| Compound | Space group | Theory | Density of electronic states g(E) within roughly 0.2 eV on either side of the Fermi level [states/eV per atom] |
|---|---|---|---|
| Zr2CS MAX phase | P63/mmc | DFT-HSE06 | 0.182 |